Simulation summary

[ωB97M-V//ωB97X-D3(BJ)] gas-phase dissociation ZnMe(OtBu)⁺ → Zn(OtBu) + CH3⁺ (remark: not checked against measurements): dissociation energy D_0 = 4.30 eV
[ωB97M-V//ωB97X-D3(BJ)] the gas-phase dissociation CrO(OH)⁺ → Cr(OH) + O⁺ (remark: not checked against measurements): dissociation energy D_0 = 10.13 eV